Computed values

In experiments on Au (Fm-3m), the refractive index is 0.19 (at 800 nm). At the MVS level, Au shows a power reflection coefficient at 589 nm of 93.02 %, a real refractive index (589 nm) of 0.208, an extinction coefficient k at 589 nm of 3.236, a real refractive index (193 nm) of 1.362 and an extinction coefficient k at 193 nm of 1.200.